First-principles data

formula & space group & system & method & remark & vacuum work function [eV] \\
\hline
RhAl3 & P4/mmm & (110) surface, 8.1 Å film & DFT (PBE) & - & 4.5 \\
Sr2FeO4 & - & (001) surface slab, roughly 12 angstroms thick, using the ordered phase's crystallographic axes, outermost strontium atoms replaced by lead & DFT (PBEsol) & - & 3.7 \\
TaMoSe2S2 & - & 2D slab & DFT (PBEsol) & doubtful & 5.6 \\
CsCl-type LiAg(1 1 0) slab & Pm-3m & 4.4 Å thick film & r²SCAN+D3(BJ) & - & 3.3 \\